[r²SCAN+U] trigonal V2Ni4O9 (10-14) (P-3c1): ionization energy = 6.3 eV
[r²SCAN+rVV10] monoclinic calcium acid pyrophosphate (112) (C2/c): ionization energy = 7.8 eV
[r2SCAN] K3GaO3 (C2/m), (11-1) surface: ionization energy = 3.4 eV
[r2SCAN] orthorhombic dicalcium stannide (100) (Pnma): ionization energy = 2.7 eV
[r2SCAN] zircon thorium germanate (100): ionization energy = 7.3 eV
[r2SCAN] Sr6ScAl(BO3)6 (R-3), (11-20) surface: ionization energy = 3.8 eV
[r2SCAN] β-magnesium arsenide (10-11) (P-3m1): ionization energy = 4.0 eV
[r2SCAN] Mg3MnTe4 (P-4m2), (114) surface: ionization energy = 5.8 eV